Calculated properties

Hg6SeSTe4 (C2)
functional: DFT (LDA)
remark: doubtful: it includes the strain energy of another functional's geometry
ΔE<sub>mix</sub> vs. C2 Hg<sub>3</sub>SeTe<sub>2</sub> and C2 Hg<sub>3</sub>STe<sub>2</sub>: -0.097 meV atom⁻¹